PET-OMat-S (machine-learned potential) gives intermetallic Ba3La (Fm-3m) a bulk elastic modulus of 14 GPa.
PBEsol+D3(BJ) gives intermetallic LaAgMg4In (P4/mmm) a calculated band-gap energy of 0.00 eV.
PET-OMAD-S (machine-learned potential) gives magnesium gallium aluminum oxide (Mg2Ga3AlO8) (R3m) a lowest Γ-point phonon frequency excluding acoustic modes (imaginary reported as negative) of 111.7 cm^-1, a mean κ_lat (T = 300 K) of 14.84 W m⁻¹ K⁻¹, a κ_L (⊥ c, 300 K) of 13.88 W m⁻¹ K⁻¹, a c-axis phonon thermal conductivity κ_ph at T = 300 K of 16.75 W m⁻¹ K⁻¹ and a directionally averaged lattice thermal conductivity at 300 K without isotope scattering of 14.99 W m⁻¹ K⁻¹.
r2SCAN gives intermetallic Nb2W5 (R-3m) ((0001) plane strained biaxially by -0.5%) an ε_zz (z normal to the (0001) plane) of 0.546 %.
In the lab, CuS (hexagonal, P63/mmc) shows a formation enthalpy of -53 kJ/mol, or -0.275 eV/atom. OFR2 predicts that CuS (cupric sulfide) (F-43m) has a ΔH_f of -0.28 eV/atom.
SevenNet-l3i5 (machine-learned potential) gives cobalt silicide (Co3Si) (Pm-3m) a lowest Γ-point phonon frequency excluding acoustic modes (imaginary reported as negative) of 160.7 cm^-1.
optB88-vdW predicts that Cs2GeF2Cl4 (I4/mmm) (P = 4 GPa) has a volume of 23.1 Å^3/atom.
r2SCAN gives PtPd5 (P-6m2) an out-of-plane (c-axis) ρλ product of 8.353 10⁻¹⁶ Ω m².
HISS predicts that intermetallic MgNb2Ni3 (P4/mmm) has a DOS near E_F (about ±0.2 eV) of 0.445 states/eV per atom.
rMS-RPBEl gives Ta2MnRu (Fm-3m) a ΔH_f of -0.29 eV/atom.
HSE06 gives AuAgF6 (P312) a calculated lowest direct band-gap energy E_dir of 1.539 eV.
HSE06 predicts that Cu2Ga2GeO6 (C2/m) (P = 9 GPa) has a volume of 11.1 Å^3/atom.